First-principles data

We ran r2SCAN meta-GGA on LaAgSb in P6_3/mmc and found that its formation enthalpy is -0.9 eV atom⁻¹.

We ran r2SCAN meta-GGA on PbSn2Be2Te5 in I4mm and found that its formation enthalpy is -0.1 eV atom⁻¹.